r2SCAN meta-GGA predicts that BiInTa₂O₈ in #2 has a modulus of the indium nuclear quadrupole coupling e²Qq/h of 114 MHz and a highest-frequency In NQR line of 17.6 MHz.

r2SCAN meta-GGA gives Y₃Ru₂Ge in #123 a modulus of the germanium nuclear quadrupole coupling e²Qq/h of 4.22 MHz and a highest-frequency Ge NQR line of 0.703 MHz.

r2SCAN meta-GGA gives HfTaMo₂ in #123 a modulus of the tantalum nuclear quadrupole coupling e²Qq/h of 145 MHz, a highest-frequency Ta NQR line of 31.1 MHz, a zz component of the Mo electric-field-gradient tensor in its principal axis system of 0.68 ×10²¹ V/m², an asymmetry parameter of the electric field gradient at Mo of 0.00, a modulus of the molybdenum nuclear quadrupole coupling e²Qq/h of 0.363 MHz and a highest-frequency Mo NQR line of 0.109 MHz.

r2SCAN meta-GGA gives Ba₂Pd₄ZnSb₃ in #115 a modulus of the zinc nuclear quadrupole coupling e²Qq/h of 12.7 MHz and a highest-frequency Zn NQR line of 3.80 MHz.

r2SCAN+rVV10 predicts that CsZnCmS3 in Cmcm has a modulus of the zinc nuclear quadrupole coupling e²Qq/h of 14.8 MHz and a highest-frequency Zn NQR line of 4.43 MHz.

r2SCAN+U gives Ca₂La₂CuTi₃O₁₂ in #123 a modulus of the lanthanum nuclear quadrupole coupling e²Qq/h of 11.3 MHz, a highest-frequency La NQR line of 2.42 MHz, a zz component of the Cu electric-field-gradient tensor in its principal axis system of -10.8 ×10²¹ V/m², an asymmetry parameter of the electric field gradient at Cu of 0.00, a modulus of the copper nuclear quadrupole coupling e²Qq/h of 57.5 MHz and a highest-frequency Cu NQR line of 28.7 MHz.

r2SCAN+rVV10 predicts that SrAgBiCl₆ in #163 has a modulus of the chlorine nuclear quadrupole coupling e²Qq/h of 19.9 MHz and a highest-frequency Cl NQR line of 10.6 MHz.

r2SCAN+rVV10 gives NaGdSe₂ in #166 a modulus of the gadolinium nuclear quadrupole coupling e²Qq/h of 59.8 MHz, a highest-frequency Gd NQR line of 29.9 MHz, a zz component of the Se electric-field-gradient tensor in its principal axis system of 0.013 ×10²¹ V/m² and an asymmetry parameter of the electric field gradient at Se of 0.30.